Computed values

## In-Ga-Zn oxide (amorphous, 1:2:1 metal atomic ratio), O atom (bonded to 2 Ga and 1 Zn at 1.83 to 1.90 Å), pristine, quenched model 4
LAK on r²SCAN geometries results
remark: such values missed their lab check; a learned potential made the glass
quadrupole coupling C_Q of ¹⁷O: 5.19 MHz

## Ga2O3 in the amorphous phase, O atom (bonded to 3 Ga at 1.87 to 1.89 Å), pristine, quenched model 3
HSE06 on r²SCAN geometries results
remark: such values missed their lab check; a learned potential made the glass
quadrupole coupling C_Q of ¹⁷O: 6.30 MHz

## In-Ga-Zn oxide (amorphous, 3:1:1 metal atomic ratio), O atom (neighbours Zn at 1.95 Å (which has 4 O), Zn at 1.96 Å (4 O), Zn at 2.05 Å (4 O), In at 2.23 Å (6 O); 2.9 Å from the defect) at an O vacancy (charge +2; the missing O was bonded to 2 In and 2 Zn; nearest metals In at 2.0 Å, Zn at 2.3 Å, Zn at 2.3 Å, In at 3.0 Å and Zn at 3.4 Å)
r2SCAN results
remark: such values missed their lab check; a learned potential made the glass; includes a lasting rearrangement of the glass
quadrupole coupling C_Q of ¹⁷O: -2.80 MHz
field-gradient asymmetry η: 0.15

## amorphous InGaZnO4 of low density (5.24 g/cm³), O atom (neighbours Zn at 1.84 Å (which has 3 O), Ga at 1.85 Å (4 O), Zn at 1.89 Å (3 O); 2.8 Å from the defect) at an O vacancy (charge +2; the missing O was bonded to 1 In and 3 Zn; nearest metals In at 2.2 Å, Zn at 2.3 Å, Zn at 2.4 Å, Zn at 2.5 Å and Ga at 3.6 Å)
HSE06 on r²SCAN geometries results
remark: such values missed their lab check; a learned potential made the glass; includes a lasting rearrangement of the glass
quadrupole coupling C_Q of ¹⁷O: 5.31 MHz
field-gradient asymmetry η: 0.47

## amorphous In-Ga-Zn oxide (In:Ga:Zn = 4:1:1), O atom (bonded to 3 In and 1 Ga at 2.11 to 2.19 Å), defect-free, quenched sample 3
r²SCAN with semicore states results
remark: such values missed their lab check; a learned potential made the glass
quadrupole coupling C_Q of ¹⁷O: -2.33 MHz

## amorphous indium gallium oxide with an atomic In:Ga ratio of 1:1, O atom (bonded to 1 In and 2 Ga at 1.83 to 2.13 Å), pristine, quenched model 1
r²SCAN with semicore states results
remark: such values missed their lab check; a learned potential made the glass
quadrupole coupling C_Q of ¹⁷O: 4.39 MHz

## amorphous In-Ga-Zn oxide (In:Ga:Zn = 1:3:6), O atom (bonded to 1 Ga and 3 Zn at 1.84 to 2.08 Å), defect-free, quenched sample 1
LAK on r²SCAN geometries results
remark: such values missed their lab check; a learned potential made the glass
quadrupole coupling C_Q of ¹⁷O: -1.32 MHz

## In-Ga-Zn oxide (amorphous, 1:3:2 metal atomic ratio), O atom (bonded to 2 Ga and 1 Zn; 2.51 Å from the defect) at an O vacancy holding two H (charge 0; as two H on metals; the missing O was bonded to 1 In, 1 Ga and 2 Zn; nearest metals Zn at 1.7 Å, Ga at 1.9 Å, Zn at 2.3 Å, In at 2.4 Å and Zn at 3.5 Å)
LAK on r²SCAN geometries results
remark: such values missed their lab check; a learned potential made the glass
quadrupole coupling C_Q of ¹⁷O: 3.82 MHz

## amorphous In-Ga-Zn oxide (In:Ga:Zn = 2:1:3), O atom (bonded to 2 In and 1 Zn; to 3 In and 1 Zn without the defect; 2.85 Å from the defect) at an O vacancy holding one H (charge +1; as H on metal; the missing O was bonded to 2 In and 2 Zn; nearest metals In at 1.9 Å, Zn at 1.9 Å, In at 2.4 Å, Zn at 2.4 Å and Zn at 3.7 Å)
r2SCAN results
remark: such values missed their lab check; a learned potential made the glass
quadrupole coupling C_Q of ¹⁷O: -4.61 MHz
field-gradient asymmetry η: 0.82

## In-Ga-Zn oxide (amorphous, 1:1:4 metal atomic ratio), O atom (bonded to 1 In and 3 Zn at 1.92 to 2.19 Å), pristine, quenched model 4
HSE06 on r²SCAN geometries results
remark: such values missed their lab check; a learned potential made the glass
quadrupole coupling C_Q of ¹⁷O: -2.29 MHz

## In-Ga-Zn oxide (amorphous, 3:1:2 metal atomic ratio), O atom (bonded to 1 In and 2 Zn at 1.87 to 2.00 Å), pristine, quenched model 5
r²SCAN with semicore states results
remark: such values missed their lab check; a learned potential made the glass
quadrupole coupling C_Q of ¹⁷O: 3.97 MHz

## In-Ga-Zn oxide (amorphous, 5:1:6 metal atomic ratio), O atom (bonded to 1 In and 3 Zn; 3.13 Å from the defect) at an O vacancy (charge 0; the missing O was bonded to 1 In, 1 Ga and 1 Zn; nearest metals Zn at 1.5 Å, Ga at 1.7 Å, In at 2.7 Å, Zn at 3.2 Å and Zn at 3.4 Å)
HSE06 on r²SCAN geometries results
remark: such values missed their lab check; a learned potential made the glass; it may ionize in a larger cell
quadrupole coupling C_Q of ¹⁷O: 2.24 MHz